Compound  Space group  Functional  Result
CsRb2AuO2  Pnma  r2SCAN+rVV10  electrons per atom (filled shells, O 2p) 5.3; band centre from the valence band top (filled shells, O 2p) -1.76 eV
Ca₃LaPt₄  P4/mmm  DFT-r2SCAN  electrons per atom (filled shells, La 5d) 2.3; band centre from the Fermi level (filled shells, La 5d) -3.17 eV; electrons per atom (filled shells, La 4f) 0.2; band centre from the Fermi level (filled shells, La 4f) -2.59 eV; electrons per atom (filled shells, Pt 5d) 9.3; band centre from the Fermi level (filled shells, Pt 5d) -2.89 eV
Sr3Hf2TiO9  P-3m1  DFT-r2SCAN  electrons per atom (filled shells, Hf 5d) 1.8; band centre from the valence band top (filled shells, Hf 5d) -3.16 eV; electrons per atom (filled shells, Ti 3d) 1.9; band centre from the valence band top (filled shells, Ti 3d) -3.16 eV; electrons per atom (filled shells, O 2p) 5.1; band centre from the valence band top (filled shells, O 2p) -2.05 eV
Tl₂AgInBr₆  P2₁/c  r2SCAN+rVV10  electrons per atom (filled shells, Tl 6s) 2.0; band centre from the valence band top (filled shells, Tl 6s) -3.38 eV; electrons per atom (filled shells, Tl 6p) 0.8; electrons per atom (filled shells, Ag 4d) 9.9; band centre from the valence band top (filled shells, Ag 4d) -2.18 eV; electrons per atom (filled shells, In 5s) 0.9
Na₃In(PO₄)₂  P2₁/c  DFT-r2SCAN  electrons per atom (filled shells, O 2p) 5.1; band centre from the valence band top (filled shells, O 2p) -2.48 eV
C24H12B2N4S4  P-1  r2SCAN+rVV10  electrons per atom (filled shells, N 2p) 3.5; band centre from the valence band top (filled shells, N 2p) -3.84 eV; electrons per atom (filled shells, S 3p) 4.0; band centre from the valence band top (filled shells, S 3p) -3.07 eV
C6H6ClCuNO3  P-1  r2SCAN+rVV10  electrons per atom (filled shells, C 2p) 2.5; band centre from the valence band top (filled shells, C 2p) -5.54 eV; electrons per atom (filled shells, O 2p) 4.8; band centre from the valence band top (filled shells, O 2p) -4.62 eV; electrons per atom (filled shells, Cl 3p) 5.6; band centre from the valence band top (filled shells, Cl 3p) -2.04 eV
NdCo2Ge2  I4/mmm  DFT-r2SCAN  electrons per atom (filled shells, Ge 4p) 3.0; band centre from the Fermi level (filled shells, Ge 4p) -3.33 eV